Simulation summary

With r²SCAN, we obtain for F on O's site in amorphous In-Ga-Zn oxide (In:Ga:Zn = 5:1:6) (at an O site originally bonded to In at 2.03 Å, Zn at 2.05 Å, In at 2.09 Å, Zn at 2.44 Å) (remark: a learned potential made the glass; not checked against measurements; one site in one model) a Fermi level, counted upwards from the conduction band minimum, at which the ion takes two electrons and parts into a neutral O vacancy and a distant ion (charge +1) of 0.59 eV. Calculations on substitutional F on the O site in amorphous In-Zn-O (In:Zn = 2:1) (at an O site originally bonded to Zn at 1.98 Å, In at 2.12 Å, In at 2.12 Å, In at 2.59 Å) with r²SCAN (remark: a learned potential made the glass; not checked against measurements; one site in one model) yield a Fermi level, counted upwards from the conduction band minimum, at which the ion takes two electrons and parts into a neutral O vacancy and a distant ion (charge +1) of 1.53 eV. Calculations on a substitutional fluorine impurity (F_O) in low-density (5.53 g cm⁻³) amorphous InGaZnO$_4$ (at an O site originally bonded to Ga at 1.86 Å, Zn at 1.94 Å, In at 2.32 Å, In at 2.40 Å) with HSE06 (relaxed in HSE06) (remark: a learned potential made the glass; not checked against measurements; one site in one model) yield a Fermi level, counted upwards from the conduction band minimum, at which the ion takes two electrons and parts into a neutral O vacancy and a distant ion (charge +1) of 0.36 eV. Calculations on substitutional Cl on the O site in amorphous Ga-Zn-O (Ga:Zn = 5:1) (mean over sites) with HSE06 (relaxed in HSE06) (remark: a learned potential made the glass; not checked against measurements) yield a Fermi level, counted upwards from the conduction band minimum, at which the ion takes two electrons and parts into a neutral O vacancy and a distant ion (charge +1) of -0.41 eV. Calculations on substitutional F on the O site in amorphous In-Ga-O (In:Ga = 1:5) (at an O site originally bonded to Ga at 1.84 Å, Ga at 1.84 Å, Ga at 1.92 Å) with DD-PBE0 (remark: a learned potential made the glass; not checked against measurements; one site in one model; it settled at another place or with other bonds; includes a lasting rearrangement of the glass) yield a Fermi level, counted upwards from the conduction band minimum, at which the ion takes two electrons and parts into a neutral O vacancy and a distant ion (charge +1) of -0.11 eV. With r²SCAN, we obtain for Cl_O in amorphous In-Ga-Zn-O (In:Ga:Zn = 1:4:1) (at an O site originally bonded to Ga at 1.83 Å, Ga at 1.87 Å, In at 2.25 Å) (remark: a learned potential made the glass; not checked against measurements; one site in one model) a Fermi level, counted upwards from the conduction band minimum, at which the ion takes two electrons and parts into a neutral O vacancy and a distant ion (charge +1) of 0.35 eV. With r²SCAN, we obtain for substitutional F on the O site in amorphous In-Zn-O (In:Zn = 1:5) (at an O site originally bonded to Zn at 1.96 Å, Zn at 1.99 Å, Zn at 2.01 Å, Zn at 2.09 Å) (remark: a learned potential made the glass; not checked against measurements; one site in one model; includes a lasting rearrangement of the glass) a Fermi level, counted upwards from the conduction band minimum, at which the ion takes two electrons and parts into a neutral O vacancy and a distant ion (charge +1) of 1.15 eV. Calculations on substitutional F on the O site in amorphous In-Ga-O (In:Ga = 1:2) (at an O site originally bonded to Ga at 1.79 Å, Ga at 1.83 Å) with HSE06 (remark: a learned potential made the glass; not checked against measurements; one site in one model; a lower form exists) yield a Fermi level, counted upwards from the conduction band minimum, at which the ion takes two electrons and parts into a neutral O vacancy and a distant ion (charge +1) of -0.15 eV. Calculations on substitutional Cl at the O site in amorphous In$_2$O$_3$ (at an O site originally bonded to In at 2.06 Å, In at 2.13 Å, In at 2.21 Å, In at 2.44 Å) with HSE06 (remark: a learned potential made the glass; not checked against measurements; one site in one model) yield a Fermi level, counted upwards from the conduction band minimum, at which the ion takes two electrons and parts into a neutral O vacancy and a distant ion (charge +1) of 0.79 eV. Calculations on substitutional F on the O site in amorphous Ga-Zn-O (Ga:Zn = 1:5) (at an O site originally bonded to Ga at 1.82 Å, Zn at 1.94 Å, Zn at 2.07 Å, Zn at 2.11 Å) with HSE06 (relaxed in HSE06) (remark: a learned potential made the glass; not checked against measurements; one site in one model) yield a Fermi level, counted upwards from the conduction band minimum, at which the ion takes two electrons and parts into a neutral O vacancy and a distant ion (charge +1) of 0.30 eV. Calculations on F_O in amorphous In-Ga-Zn-O (In:Ga:Zn = 2:1:2) (mean over sites) with HSE06 (remark: a learned potential made the glass; not checked against measurements; some of the neutral vacancies are shallow in r2SCAN, and may ionise in a larger cell) yield a Fermi level, counted upwards from the conduction band minimum, at which the ion takes two electrons and parts into a neutral O vacancy and a distant ion (charge +1) of 0.75 eV. With HSE06 (relaxed in HSE06), we obtain for Cl_O in amorphous In-Ga-Zn-O (In:Ga:Zn = 4:2:3) (mean over sites) (remark: a learned potential made the glass; not checked against measurements; some of the neutral vacancies are shallow in r2SCAN, and may ionise in a larger cell) a Fermi level, counted upwards from the conduction band minimum, at which the ion takes two electrons and parts into a neutral O vacancy and a distant ion (charge +1) of 0.49 eV.